V2Se3 (P-1), (010) surface, 13.2 Å film by HSE06 (remark: not the ground state) -> maximum local spin moment 2.360 Bohr magnetons
TaMo3Se4Te4 (#8), neutral Mo vacancy (site 1 of 3), vs. pure elements, 24 atoms/cell by PBEsol (remark: doubtful: it includes the strain energy of another functional's geometry) -> defect formation energy 3.54 eV
TiNb4TaC6 (P1), neutral Nb vacancy (site 1 of 4), 36-atom cell by PBEsol (remark: doubtful: it relaxed to a cell whose proportions differ from the given one's by over 8%) -> density of states N(E) averaged over approximately E_F ± 0.4 eV 0.306 states/eV per atom
AgBSe2, (110) surface slab, ~8 Å thick, indexed on the ordered crystal's axes, outermost Se replaced by Te by sX-LDA -> computed minimum direct energy gap 1.924 eV
tetragonal YNbO4, (001) facet, 5.4 Å thick film by HSE06 -> valence band maximum below the vacuum level 8.33 eV
Ti3SnN (titanium tin nitride) (#63), neutral Sn vacancy, 30-atom supercell by r²SCAN -> mean radial displacement of the defect's first coordination shell (positive outward) -0.037 angstrom, largest displacement of a host atom 0.171 angstrom
Co3Ni8 (C2/m) by HSE06 -> computed E_gap 0.00 eV
Ta2Nb2MoSe10 (R3m) by HISS -> density of states N(E) averaged over approximately E_F ± 0.4 eV 0.462 states/eV per atom